{"formula": "cubic boron phosphide", "case": "-2.4% biaxial strain parallel to (001)", "xc": "GFN1-xTB (tight binding)", "hole effective mass mh* harmonically averaged over directions [m₀]": 0.237, "energy difference ΔE with respect to the unstrained lattice [meV atom⁻¹]": 15.36, "⟨σ∥⟩ (tension positive) [GPa]": -8.876}